Calculated properties

DD-r²SCAN gives Ti$_{\mathrm{Si}}$-As$_{\mathrm{Si}}$ in 4H-SiC (ground-state structure at each charge state q) (remark: the pair may not be bound; not checked against measurements) a lowest principal value of the elastic dipole tensor for q = +1, E$_F$ = E$_{VBM}$ (positive = expansive) of 4.7 eV, an intermediate principal double-force moment of the defect (elastic dipole, positive = expansive), charge +1, Fermi level at the top of the valence band of 13.2 eV and an elastic dipole tensor, max. principal value (q = +1, E$_F$ at VBM, > 0 for expansion) of 13.5 eV. HSE06 predicts that Mg$_{\mathrm{Hf}}$-F$_{\mathrm{O}}$ in ferroelectric orthorhombic HfO$_2$ (ground-state structure at each charge state q) (remark: not checked against measurements) has a lowest principal value of the elastic dipole tensor for q = -3, E$_F$ = E$_{VBM}$ (positive = expansive) of 1.8 eV, an intermediate principal double-force moment of the defect (elastic dipole, positive = expansive), charge -3, Fermi level at the top of the valence band of 7.2 eV and an elastic dipole tensor, max. principal value (q = -3, E$_F$ at VBM, > 0 for expansion) of 19.9 eV.